We ran r²SCAN-D4/SMD//B3LYP-D4 on OH⁻ attack on an In(OH)2(H2O)-PH2 cluster representing InP with In–P bond rupture in aqueous medium (2 extra explicit H2O, [etchant] = 1 M, hydrolysis pathway) (remark: this method missed its lab check; the change with temperature is unreliable; the metal has fewer neighbors than in many solids, so may react far more easily than its film; the metal may hold too few waters; ωB97M-V's barriers on metals are below measured ones) and found that its decadic logarithm of the Eyring–Polanyi rate per bond in s⁻¹ at 80 °C with etchant at 1 mol dm⁻³ is -1.9.
When hexagonal CW (P-6m2) (structure type WC, equal biaxial tensile strain parallel to (10-10), stress-free along the normal) is calculated with DFT-PBEsol, the true stress averaged over the two in-plane directions at ε_biax = 0.8% is 7.12 GPa, the true stress averaged over the two in-plane directions at ε_biax = 2% is 17.1 GPa, the true stress averaged over the two in-plane directions at ε_biax = 4% is 31.6 GPa, the true stress averaged over the two in-plane directions at ε_biax = 6% is 43.7 GPa, the true stress averaged over the two in-plane directions at ε_biax = 8% is 53.5 GPa and the true stress averaged over the two in-plane directions at ε_biax = 10% is 60.9 GPa.
We ran harmonic transition-state theory on RPBE//rev-vdW-DF2 on the reaction Si2Cl6* → 2 SiCl3* on Ni/Si-terminated NiSi(111) precovered with 1.9 (EtCp) per nm² (simulation cell of 1.54 nm² in the surface plane) (remark: a lower path, on which other bonds change too, may exist; no saddle, and the path may rise further; may be too fast, as any rise to the separated fragments isn't counted; the reactant is unbound in this method, so this means little) and found that its log₁₀ of the forward rate constant kf (s⁻¹) at 200 °C is -8.2, its log₁₀ of the forward rate constant kf (s⁻¹) at 300 °C is -4.3 and its log₁₀ of the forward rate constant kf (s⁻¹) at 400 °C is -1.5.
We ran ωB97M-V//ωB97X-D3(BJ) on the gas-phase dissociative ionization e⁻ + NiF(iPr-amd) → Ni(iPr-amd)⁺ + F + 2 e⁻ (iPr-amd: N,N'-diisopropylacetamidinato) (remark: not checked against measurements) and found that its thermochemical threshold at 0 K is 11.32 eV.
We ran RPBE on r²SCAN geometries on La_{Ni} in trigonal Al3Ni2 (P-3m1) (remark: not checked against measurements) and found that its solution energy of La relative to bulk La and bulk Ni is 2.72 eV.
We ran r²SCAN+rVV10//rev-vdW-DF2 on adsorbed cyclo-CH2CH2CH2CH2CH on the (100) surface of rhodium (remark: the same calculation in rev-vdW-DF2 missed its lab check; some starts fell apart, so it may be short-lived) and found that its formation energy w.r.t. CH4(g) + H2(g) is 3.49 eV.
When the reactant complex of the gas-phase ligand exchange Ru(Me-amd)2(CO)2 + AlCl3 → Ru(Me-amd)Cl(CO)2 + Al(Me-amd)Cl2 (singlet; Me-amd: N,N'-dimethylacetamidinate) is calculated with PW6B95-D3(BJ)//ωB97X-D3(BJ) (remark: not checked against measurements), the relative enthalpy ΔH at 298 K (isolated reactants taken as zero) is -173.3 kJ mol⁻¹.
When an In atom (neighbours O at 2.03, 2.07, 2.10 and 2.15 Å; nearest metal In at 3.21 Å; 2.39 Å from the defect) at an O vacancy holding one H (charge 0; as H on metal; the missing O was bonded to 2 In and 1 Ga; nearest metals In at 2.1 Å, Ga at 2.2 Å, In at 2.4 Å, Zn at 3.8 Å and In at 3.9 Å) in a-In–Ga–Zn–O with cation ratio In:Ga:Zn = 10:1:1 is calculated with DFT (r2SCAN) (remark: not checked against measurements; a learned potential made the glass; it may ionize in a larger cell; this method's Ga and In couplings were 30 to 70% too small in two measured radicals; the isotropic part lacks core polarization; this form is never the stable one in HSE06), the isotropic ¹¹⁵In HFCC is 221 MHz, the ¹¹⁵In hyperfine coupling tensor principal component (smallest in magnitude) is 204 MHz, the intermediate-magnitude principal value of the ¹¹⁵In hyperfine tensor is 206 MHz and the largest-magnitude eigenvalue of the In-115 hyperfine matrix is 252 MHz.
When P hopping between interstitial positions in cubic Mo3Si (Pm-3n) is calculated with r²SCAN+rVV10 on rescaled r²SCAN geometries (remark: not checked against measurements), the migration energy for three-dimensional diffusion excluding zero-point energy is 0.15 eV and the 3D diffusion barrier with r2SCAN zero-point correction is 0.12 eV.
We ran DLPNO-CCSD(T)/CBS//B3LYP-D4 plus ωB97M-V/SMD solvation with no outer waters and a literature proton hydration energy on the aqueous ionization of [Pb(C2H3O2)(H2O)3]⁺ to [Pb(C2H3O2)(OH)(H2O)] and H⁺ accompanied by H2O loss (ligand, in any protonation state: acetate) (remark: the same calculation in ωB97M-V/SMD missed its lab check; the method's mean absolute error on like measurements is 4.4 log units) and found that its ionisation constant pKa at 25 °C is 7.6.
When diffusion of Si-site Al via Si vacancies in β-CSi (path: the lowest for long-range travel, charge -1) is calculated with DFT (r2SCAN) (remark: a change of spin could lower the barrier; the pair may not be bound; not checked against measurements), the lowest principal value of the migration dipole tensor, P_saddle − ⟨P_ground⟩ with the ground state averaged over its orientations (positive when it dilates the lattice) is 5.2 eV, the intermediate principal value of the saddle-point elastic dipole tensor relative to the orientation-averaged ground state (positive = expansive) is 12.0 eV and the largest principal value of the saddle-point elastic dipole tensor relative to the orientationally averaged ground-state dipole tensor (positive for lattice expansion) is 30.7 eV.
We ran DFT (r2SCAN) on an extra Rh atom in hydrogenated amorphous silicon carbonitride (SiCN:H) with 21% H (charge -1, mean over cells' lowest sites) (remark: this method missed its lab check; the glass is a bond-switching model; the guest binds to a flaw of the glass in some cells) and found that its nearest-neighbor distance of Rh is 1.84 Å.
When the reaction N2H4 → NHNH2* + H* (dissociative adsorption) on clean AlN(10-10) (0.93 nm² slab cell) is calculated with RPBE//r²SCAN+rVV10 (remark: not checked against measurements), the adsorption energy before reaction, E(adsorbed) − E(separated) is -1.77 eV, the energy change on going from the separated reactants to the product is -2.41 eV and the reaction energy at the most stable site found, from separated reactants to product is -2.76 eV.
When inward migration of C at the Al3Ta(110) surface with Al termination (1.4 C nm⁻², initial state: lowest-energy site ≤ 2.15 Å deep, final state: lowest-energy site 2.15–5 Å deep) is calculated with RPBE on rescaled rev-vdW-DF2 geometries (remark: not checked against measurements; a whole plane shifted sideways, so it may depend on the slab's size; a lower route may have been missed), the overall ΔE‡ (no ZPE correction) is 2.49 eV.
When an O atom (bonded to 4 In; 3.97 Å from the defect) at interstitial H (charge -1; as H on metal; nearest metals In at 1.9 Å, In at 2.0 Å, Zn at 2.7 Å, In at 3.2 Å and In at 3.4 Å) in amorphous InZnO_x (In/Zn = 5/1) is calculated with DFT (r2SCAN) (remark: not checked against measurements; a learned potential made the glass; usually not the lowest form at this charge; without the cell's charged background, about 0.2 eV higher per unit of positive charge; with the core hole its sign may differ), the initial-state O 1s binding energy relative to the average for oxygen in the defect-free film is 0.03 eV and the initial-state O 1s core-level binding energy shift relative to the same atom in the defect-free structure is -0.15 eV.
When an O atom (neighbours Ga at 1.82 Å (which has 4 O), Zn at 1.94 Å (4 O), In at 2.07 Å (5 O)) in amorphous InGaZnO4 (cooled at 3 K/ps) (defect-free, quenched sample 6) is calculated with LAK ΔSCF on r²SCAN geometries (remark: not checked against measurements; a learned potential made the glass), the core-electron binding energy shift ΔCEBE of O 1s from the O mean in the defect-free film is -0.09 eV.
We ran TASK on r²SCAN geometries on α-Ga2O3 (R-3c) doped with Sn on 1.56% of the Ga sites (6.5×10²⁰ cm⁻³) (non-SOC calculation, ordered array of neutral impurities, host at its undoped r2SCAN lattice constants) (remark: not checked against measurements) and found that its number of free electrons per dopant atom is 1.
When gaseous Ru(tBu-dad) (name: (1,4-di-tert-butyl-1,4-diazabutadiene)ruthenium) is calculated with G0W0@ωB97X-D3(BJ)//ωB97X-D3(BJ) (remark: not checked against measurements; a ground state's spin is unsure), the binding energy of occupied level 7 counted down from the HOMO, degenerate levels counted once is 7.8 eV, the binding energy of occupied level 8 counted down from the HOMO, degenerate levels counted once is 8.5 eV, the binding energy of occupied level 9 counted down from the HOMO, degenerate levels counted once is 9.9 eV, the binding energy of occupied level 10 counted down from the HOMO, degenerate levels counted once is 10.5 eV, the binding energy of occupied level 11 counted down from the HOMO, degenerate levels counted once is 10.7 eV and the binding energy of occupied level 12 counted down from the HOMO, degenerate levels counted once is 10.9 eV.
We ran HISS on H_i near the SiO2/Si-strained Si0.75Ge0.25(110) interface (0.4 Å into the amorphous SiO2 from interface 1, bonded to 1 Si at charge +1, bonded to 1 Si at charge -1, Fermi level at the VBM of Si0.75Ge0.25, against H2 molecules) (remark: one site in one model; not checked against measurements) and found that its defect formation energy in charge state +1 is 0.33 eV and its defect formation energy in charge state 0 is 1.63 eV.
We ran DFT (r2SCAN) on a Zn atom (bonded to 4 O; to 5 O without the defect; 2.55 Å from the defect) at an O vacancy (charge +2; the missing O was bonded to 2 In and 2 Zn; nearest metals Zn at 2.2 Å, In at 2.2 Å, Zn at 2.6 Å, In at 2.6 Å and Ga at 3.3 Å) in a-In–Ga–Zn–O with cation ratio In:Ga:Zn = 5:1:6 (remark: such values missed their lab check; a learned potential made the glass) and found that its C_Q (e²qQ/h) of ⁶⁷Zn is 13.3 MHz and its quadrupolar asymmetry is 0.75.
We ran DD-PBE0 on HSE06 geometries on a nearest-neighbor In_{Ga}–Mn_{Ga} pair in wurtzite GaN (charge -1, spin 5/2, about Cs symmetry, nucleus: Ga with 4 N at 1.90 to 1.96 Å, 3.16 Å from the atom with the most spin, mean of 2 alike) (remark: the isotropic part lacks core polarization) and found that its gallium-69 contact hyperfine constant is 8.61 MHz and its ⁶⁹Ga anisotropic hyperfine parameter b (A∥ = a + 2b) is 0.56 MHz.
We ran PBEsol at r²SCAN's lattice on a nearest-neighbor C_{O}–Sc_{Hf} pair in baddeleyite-type HfO2 (charge 0, at a 3-fold site of O, C1 symmetry, local vibrational mode: the only one, mainly a stretch of O-C) (remark: its lab check passed, but had no case like this) and found that its harmonic vibrational frequency is 1088 cm^-1.
We ran rev-vdW-DF2 on r²SCAN+rVV10 geometries on the reaction Ge-Se + NH3 → Ge-NH2 + H-Se of one molecule with one Ge-Se bond in GeSe2 in the amorphous state (a single typical 2.35 Å bond between the attacked Ge (bound to 4 Se) and the leaving Se (bound to 2 Ge, bond angle 107°)) (remark: the same calculation in r2SCAN+rVV10 missed its lab check on reaction energies; a learned potential made the glass) and found that its E(product) − E(empty glass) − E(free molecule) is 0.72 eV.
When the reaction O-Cu(acac)* + N2H4 → O-Cu(NHNH2)* + Hacac (co-reactant's ligand exchange; following O-H* + Cu(acac)2 → O-Cu(acac)* + Hacac; the grafted Cu is bonded to one O of the surface) on α-cristobalite SiO2(101) with 4.9 single silanols per nm² (1.63 nm² cell) is calculated with r²SCAN+rVV10 (remark: this method missed its lab check on barriers), the activation barrier relative to the adsorbed state is 1.60 eV, the ΔE‡ measured from the infinitely separated reactants is 0.16 eV, the reverse barrier from the adsorbed products is 0.06 eV and the maximum uphill energy along the full pathway through desorption, from any state to any later one is 1.86 eV.